With MS-B86bl, we obtain for antiperovskite PtCr₃N (remark: not the ground state; doubtful) an average DOS within approximately ±0.4 eV of the Fermi level of 1.218 states/eV per atom.
Calculations on Ni₃CoSi₈ [#65] with r2SCAN+SOC yield an average DOS within approximately ±0.4 eV of the Fermi level of 0.164 states/eV per atom.
Calculations on In₃Hg₆Nb₂Ta [#65] with r2SCAN+D3(BJ)+SOC yield an average DOS within approximately ±0.4 eV of the Fermi level of 0.542 states/eV per atom.
Calculations on NiFeAs [#189] with LDA (remark: not the ground state) yield an average DOS within approximately ±0.4 eV of the Fermi level of 0.943 states/eV per atom, a spin polarization ratio near the Fermi energy of -42.40 % and a highest spin magnetic moment among all atomic sites of 2.494 μB.
With GGA-PBEsol, we obtain for InHf₃ [#69] (remark: doubtful: the average over energy may be far from the value at the Fermi level itself, and can even change the other way) an average DOS within approximately ±0.4 eV of the Fermi level of 0.825 states/eV per atom.
Calculations on Pt₃Se₈ [#148] with GFN1-xTB (tight binding) yield an average DOS within approximately ±0.4 eV of the Fermi level of 0.413 states/eV per atom.
With HSE12s, we obtain for PtSn₂NbTe₈ [#10] an average DOS within approximately ±0.4 eV of the Fermi level of 0.399 states/eV per atom.
Calculations on LaCd2 [P6/mmm] with LDA+SOC yield an average DOS within approximately ±0.4 eV of the Fermi level of 0.791 states/eV per atom.
Calculations on Pd₂NiNb₃Ti₆ [#65] with OFR2 yield an average DOS within approximately ±0.4 eV of the Fermi level of 1.028 states/eV per atom.
Calculations on VHf₄S₆Se₄ [#156] (lattice fixed to that of Hf₄ZrS₆Se₄) with r2SCAN+D3(BJ) yield an average DOS within approximately ±0.4 eV of the Fermi level of 0.184 states/eV per atom, a spin polarization ratio near the Fermi energy of 71.79 % and a highest spin magnetic moment among all atomic sites of 1.458 μB.
Calculations on OsNb₁₁ [#71] with LDA (VWN) yield an average DOS within approximately ±0.4 eV of the Fermi level of 1.120 states/eV per atom.
With r²SCAN, we obtain for Nb₃Ta₂TiN₆ [#156] an average DOS within approximately ±0.4 eV of the Fermi level of 0.281 states/eV per atom.